Simulation summary

[LAK] SnC₇ (P-43m, no. 215): formation energy from the elements = 1.4 eV per atom
[PBEsol] PtFeCo₃Ni₃ (P4mm, no. 99): formation energy from the elements = 0.0 eV per atom
[PBEsol] IrCu (Pm-3m, no. 221): formation energy from the elements = 0.3 eV per atom
[PBE] In₄GaPAs₄ (I-4m2, no. 119): formation energy from the elements = -0.3 eV per atom